DFT results

RPBE//r2SCAN+rVV10 predicts that the removal of one surface atom as SiF2(g) on Cl-terminated Si(111) surface, one Cl atop each top Si atom, after F substitution of 2.6 Cl nm⁻² (1.15 nm² cell) (remark: not checked against measurements; an upper bound) has a removal energy of the most easily removed site found, with surface species providing any ligands of 4.48 eV.